- Ba<sub>3</sub>Bi<sub>2</sub>RuO<sub>9</sub> in #165: DFT-r2SCAN E<sub>f</sub> -2.0 eV/atom
- ScPd6Si4 in P-6m2: DFT-r2SCAN E<sub>f</sub> -0.8 eV/atom